Calculations on Ru_Ti in tetragonal PbTiO₃ (space group P4mm, tetragonal) (1 out of 8) with r2SCAN yield an a-axis lattice constant of 3.895 Å, a c-axis length of 4.253 Å, an average distance from the dopant site to its 5 nearest neighbors of 1.975 Å and a ΔV/V (per-atom volumes) of -2.553 %.
With BLYP, we obtain for ordered Mg₀.₈Zn₀.₂Se (space group I4̄m2, tetragonal) a calculated Eg (direct) of 2.469 eV.
With N12, we obtain for HfZr₂MoC₄ (space group R3m, rhombohedral) (remark: doubtful: it includes the strain energy of another functional's geometry) a ΔEf of -0.65 eV per atom.
With HSE06, we obtain for the (110) surface of FeRhPd (space group P4/nmm) (3.8 Å film) (remark: doubtful) a mean density of states in a window of roughly ±0.2 eV centred on EF of 0.368 states/eV per atom.
Calculations on V_Sr⁰ (site 1 of 2) in Sr₅Cu₂O₈ (space group I4/mmm, tetragonal) (45-atom supercell, referenced to the pure elements) with vdW-DF-cx (remark: doubtful: it includes the strain energy of another functional's geometry) yield a defect formation energy of 6.51 eV.
Calculations on the (11-20) surface of LiSnBr3 (space group R3c) (3.6 Å film) with PBEsol yield a valence band maximum below the vacuum level of 6.49 eV.
With LDA, we obtain for the (010) surface of Ti3Ir (space group Immm) (6.6 Å film) a mean density of states in a window of roughly ±0.2 eV centred on EF of 1.566 states/eV per atom.
With PBEsol, we obtain for the (110) surface of orthorhombic PtSi (space group Pnma) (6.1 Å film) a specific surface energy of 1.69 J m-2.
Calculations on V_Ge⁰ in Ge₂Si (space group I4₁/amd, tetragonal) (30-atom supercell, Ge-rich conditions) with PBEsol yield a defect formation energy of 3.01 eV.
With r2SCAN+SOC, we obtain for Nb₂IrAl₃(101̄0) (space group P6₃/mmc, hexagonal) (8.9-Å-thick slab) a specific surface energy of 1.92 J m-2.
Calculations on AcLa2O4Br (space group P4/mmm) with HSE06 yield an a-axis lattice constant of 4.146 Å, a c-axis length of 9.716 Å, a crystal density of 6.449 g cm⁻³, a mean NN distance of 2.516 Å and an avg. distance from Br to its 20 NNs of 3.878 Å.
With optPBE-vdW, we obtain for the (010) surface of In3Ga2PAs4 (space group Cm) (8.3 Å film) (remark: doubtful: it includes the strain energy of another functional's geometry) a specific surface energy of 0.60 J m-2.
With BEEF-vdW, we obtain for a neutral Si vacancy (site 2 of 4) in Ge3Si4 (space group I-4m2) (28-atom cell, Ge-rich) (remark: doubtful: it includes the strain energy of another functional's geometry) a defect formation energy of 2.93 eV.
Calculations on a sheet of ordered Hf₀.₈Zr₀.₂Se₂ (space group C2/m, monoclinic) (layer number N = 1) with r2SCAN+D3(BJ) yield a ΔEf of -1.47 eV per atom.
Calculations on Pd₁₂Sn₃Bi (space group P4/mmm, tetragonal) with r2SCAN yield an a-axis lattice constant of 4.028 Å and a c-axis length of 16.09 Å.
Calculations on InGa₂B₂P₅(112̄0) (space group R3m, rhombohedral) (5.4-Å-thick slab) with PBEsol (remark: doubtful: the cells may differ in a second way, such as a distortion that only some of them made, so their differences needn't come from the stated change) yield an EA of 4.44 eV.
With PBEsol, we obtain for VH4O2I2 (space group C2/m) a crystal density of 3.499 g cm⁻³, a mean NN distance of 1.447 Å, a unit-cell parameter b of 9.025 Å, a c-axis length of 4.066 Å and an avg. distance from I to its 2 NNs of 2.499 Å.
Calculations on Ag_Mn (next to 4 Al and 4 Mn) in Mn₂CoAl (space group F4̄3m, cubic) (dopant: Ag, 25%) with r2SCAN yield an a-axis lattice constant of 6.019 Å, an average distance from the dopant site to its 8 nearest neighbors of 2.628 Å and a ΔV/V (per-atom volumes) of 5.813 %.
With PBEsol, we obtain for Au₄Cu₄In (space group I4/m, tetragonal) (remark: without LO-TO splitting) a highest optical phonon frequency at Γ of 228 1/cm.
With r2SCAN, we obtain for a neutral I interstitial in K2LaO6I (space group Fm-3m) (40-atom cell, from the pure elements) (remark: doubtful) a defect formation energy of 6.63 eV.
With r2SCAN+SOC, we obtain for ordered Zr₀.₂₅Ti₀.₇₅PtPd₂ (space group I4/mmm, tetragonal) a volume per atom of 15.1 Å³ per atom.
With PBEsol, we obtain for the (110) surface of Zr2RuZn (space group P4/mmm) (9.2 Å film) a specific surface energy of 1.83 J m-2.
Calculations on Fr₂NiHF₃ (space group Fmm2, orthorhombic) with PBEsol yield a calculated Eg of 1.21 eV.
With r2SCAN+rVV10+SOC, we obtain for Bᵢ⁰ in Ti₂W (space group I4/mmm, tetragonal) (cell size N_atoms = 27) a mean density of states in a window of roughly ±0.4 eV centred on EF of 1.229 states/eV per atom.
With PBEsol, we obtain for Ca3Pd2Au (space group Cmmm) (remark: without LO-TO splitting) a highest optical phonon frequency at Γ of 205 1/cm.
Calculations on Sr_Ga⁰ in Sr₃GaO (space group Pm3̄m, cubic) (cell size N_atoms = 40) with r2SCAN yield a mean outward relaxation of the nearest neighbours around the defect of 0.222 Å and a largest displacement of a host atom of 0.222 Å.
With LDA, we obtain for MgLaNi₂Ga₂(112̄0) (space group P3̄m1, trigonal) (4.2-Å-thick slab) a mean density of states in a window of roughly ±0.2 eV centred on EF of 0.712 states/eV per atom.
Calculations on Sbᵢ⁰ in LiMnSb (space group P4/nmm, tetragonal) (cell size N_atoms = 24) with PBEsol (remark: doubtful) yield a total spin moment ms of the cell of 0.226 Bohr magnetons and a largest on-site spin moment of 3.607 Bohr magnetons.
Calculations on TiSiC₂ (space group P4̄m2, tetragonal) with MACE-MPA-0 (machine-learned potential) yield a Voigt–Reuss–Hill shear modulus of 44.18 GPa, a VRH Young's modulus of 121.3 GPa, a C11 of 272.6 GPa, a C12 of 73.17 GPa, a C13 of 135.2 GPa and a C33 of 202.0 GPa.
With TM, we obtain for Br_Te (site 3 of 6) in BiSb₃Te₆ (space group C2, monoclinic) (1 out of 18) (remark: doubtful: the cells may differ in a second way, such as a distortion that only some of them made, so their differences needn't come from the stated change) a mean density of states in a window of roughly ±0.4 eV centred on EF of 0.531 states/eV per atom.
Calculations on the (100) surface of Ti2Ta2Zn (space group Fmmm) (5.2 Å film) with PBEsol yield a mean density of states in a window of roughly ±0.2 eV centred on EF of 1.274 states/eV per atom.
Calculations on Hf₂Zr₃Rh₃ (space group Immm, orthorhombic) with MGGAC yield a mean density of states in a window of roughly ±0.2 eV centred on EF of 0.872 states/eV per atom.